compound	symmetry	theory	result
orthorhombic Zn2BeTe3	Imm2	HSE	theoretical direct band gap 2.78 eV; ρ 5.43 g/cm3; energy above the convex hull of competing phases 15 meV atom⁻¹
MgAgAs	F-43m	GGA-PBE	ρ 5.40 g/cm3; energy above the convex hull of competing phases 32 meV atom⁻¹; cohesive energy (E_coh) 2.65 eV per atom; DOS at EF 0.01 per eV per atom